Computed values

Crystal	Space group	System	Functional	Result
triclinic Ba2NiSn2O7	P1, No. 1	-	PBE+U	largest local spin magnetic moment μ_spin 1.800 Bohr magnetons
tetragonal ZnFeSe2	P-4m2, No. 115	+2% strain along [001], no Poisson relaxation	rev-vdW-DF2	largest local spin magnetic moment μ_spin 2.844 Bohr magnetons; ΔE vs. the undeformed cell 0.584 meV atom⁻¹; σ (uniaxial, tension positive) 0.500 GPa
hexagonal Eu2AgCuSb2	P-6m2, No. 187	-	DFT (PBEsol)	largest local spin magnetic moment μ_spin 6.576 Bohr magnetons
tetragonal CsNdTi2O6	P4/mmm, No. 123	-	DFT (PBE)	largest local spin magnetic moment μ_spin 2.849 Bohr magnetons